Calculated properties

Q: What does hybrid DFT (HSE06) give for a nearest-neighbor C_O–Al_Zr pair in monoclinic ZrO2 [P2_1/c] (charge +2, spin 1/2, on the O site with 3 Zr at a mean 2.09 Å, about C1 symmetry, nucleus: Zr with 6 O at 2.02 to 2.29 Å and 1 C at 2.63 Å, 2.63 Å from the atom with the most spin) (remark: the isotropic part lacks core polarization)?
A: The axial hyperfine parameter b of ⁹¹Zr (defined by A∥ = a + 2b) is -7.96 MHz.

Q: What does DD-PBE0 on HSE06 geometries give for La on Zr's site next to W on Hf's site in HfZrO4 [Pc] (polar orthorhombic phase, Hf and Zr in alternate (001) planes, charge -1, spin 1, about C1 symmetry, nucleus: Zr with 7 O at 2.04 to 2.25 Å, 3.43 Å from the atom with the most spin) (remark: hardly checked against measurements for such a metal; the isotropic part lacks core polarization)?
A: The axial hyperfine parameter b of ⁹¹Zr (defined by A∥ = a + 2b) is -0.32 MHz.